Computed values

[PBEsol] Ge1 Se1 Sn2 Te2 (P3m1): cell volume per atom = 27.9 Å^3/atom
[PBE] Ir1 Si2 Ti1(010) surface (Pmc21), 14.0 Å film: surface formation energy = 1.52 J m⁻²
[LDA] δ-AuSn(10-10) surface, 11.3 Å film (remark: doubtful: it includes the strain energy of another functional's geometry): surface formation energy = 0.93 J m⁻²
[PBEsol] Hg1 S1 (P63mc): lattice constant a = 4.161 angstrom, unit cell dimension c = 20.39 angstrom
[PBEsol] orthorhombic CrB(001) surface, 8.7 Å film: DOS within ~0.2 eV of EF = 0.749 states/eV per atom, spin polarization near the Fermi level = 13.60 %
[PBEsol] ordered In0.5Ga0.5N, (11-20)-oriented film, about 8 Å thick (on the ordered crystal's own axes), with Sc for the outermost In: mean nearest-neighbour distance = 1.956 angstrom, thickness between the outermost atoms = 6.879 angstrom, substituent–host nearest-neighbor distance in the film = 1.993 angstrom
[PBE] Cd2 Pb3 Se1 Te4(11-20) surface (R-3m), 8.8 Å film (remark: doubtful: it includes the strain energy of another functional's geometry): surface formation energy = 0.21 J m⁻²
[PBE] N6 Nb1 Ta2 V3 (P-6): calculated energy band gap = 0.00 eV